Computed values

tantalum substituting for gallium at the 180-degree domain wall on (21-30) in wurtzite GaN, IDB* inversion domain boundary, kinks every 2½ unit cells, wall step by motion of these kinks, defect charge +2, 1 defect per 87 Å² of wall by LDA on r²SCAN+rVV10 geometries (remark: not checked against measurements; uncorrected for its images' field, which can attract the wall) -> barrier to the wall stepping through the defect in the more favourable direction 0.661 eV, energy barrier for the DW to step through the point defect, hard direction of motion 0.666 eV, overall barrier to wall passage through the defect, lower-barrier direction 1.349 eV, overall activation energy for the domain wall to cross the defect, harder direction 1.349 eV
orthorhombic HZO (Cmmm), Mg dopant on a Hf site by r²SCAN with HSE06 band edges (remark: a further charge may be stable) -> highest stable defect charge state 0.00 e, lowest thermodynamically stable charge state -2 e
a Si dangling bond (backed by two Si and one O) near the interface of HfO2 on Si(001), 0.4 Å into the Si from interface 1, the upper (001) face of Si against HfO2, total charge 0, reaction: Si• + H2O → Si-OH + H by LC-ωPBE (remark: one path at one site in one model; the released atom ends up bonded, not free; an end point may not be fully relaxed; more than one step, with one saddle converged; the path dips below its start; not checked against measurements) -> forward activation energy 0.71 eV
Pca2₁ ZrO2 with 6.25% Ti on the cation sites, (111) film, equibiaxial strain -3%, one SQS realization (Zr30Ti2O64), lowest unconstrained path found for polarization switching in 32 f.u. by r²SCAN+rVV10 (remark: not checked against measurements; the path passes a structure below both polar states) -> barrier height for polarization switching 12.4 meV per formula unit
Si at the fcc Cu Σ17(410)[001] symmetric tilt grain boundary, one solute per 0.79 nm² of boundary area by RPBE (remark: the same calculation in r2SCAN missed its lab check) -> min E_seg vs. substitutional solute in bulk Cu (E_seg < 0: segregation favored) -0.31 eV
Σ3 (111)[1-10] symmetric tilt grain boundary in bcc W, pulled along its normal at 0 K with the lateral lattice held, 30-site bicrystal 4.5 Å across at its narrowest with boundaries 14 Å apart, 520 eV cutoff, strain counted from the clean bicrystal's length by r2SCAN -> distance between the W-W neighbours that the load stretches most (at the highest stress) 3.85 Å, radius of the largest void, to the nearest nucleus (at the highest stress) 2.6 Å, largest lateral slip between neighbouring atoms (at the highest stress) 0.0 Å
gas-phase protolysis Pt(acac)2 + HCl → Pt(acac)Cl + Hacac, Hacac: acetylacetone (enol), acac: acetylacetonate by ωB97M-V//ωB97X-D3(BJ) (remark: this method missed its lab check on activation energies; the saddle lies below the separated products) -> H(TS) − H(separated reactants) at 298 K on the singlet (S = 0) surface 104.5 kJ mol⁻¹
Ge-Sn bond oxidation in an aqueous medium with HO2⁻ as the oxidant (GeSn represented by a GeH2(OH)-SnH3 cluster), 3 additional explicit water molecules, 1 M etchant, stepwise oxidation, alternative to the lowest pathway found by ωB97M-V/C-PCM//B3LYP-D4 (remark: this method missed its lab check; rough, as a constrained structure stands in for a saddle) -> activation free energy at 25 °C (largest rise from the reactants or any earlier minimum) 59.0 kJ mol⁻¹
O-covered NiAl(110) at a coverage of 26.0 O atoms/nm², starting from the clean surface, removal of one surface atom as AlO(g), A = 0.92 nm² per surface cell by rev-vdW-DF2//r²SCAN+rVV10 (remark: not checked against measurements; a rebuilt layer, which a real surface needn't reach; an upper bound; its electronic state is in doubt) -> energy of removal at the most favourable site found, using surface ligands where any are needed 9.12 eV
gaseous La(OH)2, name: dihydroxolanthanum by ωB97M-V without VV10//ωB97X-D3(BJ) -> net dipole moment 0.18 D
gaseous GeCl2(OMe), name: dichloro(methoxo)germanium by B2GP-PLYP-D3(BJ)//ωB97X-D3(BJ) (remark: not checked against measurements) -> vertical ionization energy 9.09 eV, adiabatic ionization energy 7.96 eV, vertical electron affinity EA_v 2.41 eV, electron affinity E(optimized neutral) − E(optimized anion) 3.48 eV, vertical electron detachment energy of the anion 4.28 eV
tetragonal (P42/nmc) HfO2 with La on 12.5% of the cation sites and Ta on 12.5% of the cation sites, stress-free, one quasi-random Hf24La4Ta4O64 cell by r²SCAN+rVV10 (remark: the tetragonal cell is distorted, and is tetragonal only on average) -> effective coordination number of lanthanum 7.5, average bond length lav of La 2.416 Å, effective coordination number of hafnium 6.5, average bond length lav of Hf 2.136 Å, effective coordination number of tantalum 5.5, average bond length lav of Ta 1.984 Å
O-precovered Ru(0001) (0.25 ML, hcp sites, 2×2), Si atom (bonded to 4 O) of intact adsorbed Si(OEt)4, coverage 0.99 × 10¹⁴ cm⁻² by r²SCAN on r²SCAN+rVV10 geometries -> ground-state Bader charge of Si 3.19 e
amorphous Si2N2O, reaction Si-N + HF → Si-F + H-N of one molecule with one Si-N bond, at one 1.63 Å bond picked for a low transition state, with the attacked Si bonded to 3 N and 1 O, and the leaving N to 2 Si at an angle of 126° to the bond by r²SCAN on r²SCAN+rVV10 geometries (remark: the same calculation in r2SCAN+rVV10 missed its lab check on reaction energies; a learned potential made the glass; the molecule splits at another bond first; the attacked bond doesn't fully break) -> energy of reaction from the separated gas molecule and glass, negative when energetically favored -0.71 eV
m-hafnia, Sn–Si complex (Sn_Hf–Si_Hf), charge 0, atom: Sn with 6 O at 2.00 to 2.12 Å, part of the defect by r2SCAN -> ground-state Bader charge of Sn 2.55 e
4H-silicon carbide (P6_3mc), O–Cl complex (O_i–Cl_C), 4H polytype, charge 0, spin 1/2, on the quasi-cubic site of C, about Cs symmetry, nucleus: Si with 4 C at 1.87 to 1.89 Å, 4.83 Å from the atom with the most spin, mean of 2 alike by r²SCAN on HSE06 geometries (remark: the isotropic part lacks core polarization) -> A_iso(²⁹Si) -29.1 MHz, ²⁹Si anisotropic HFCC A_aniso (A∥ = A_iso + 2A_aniso) -1.54 MHz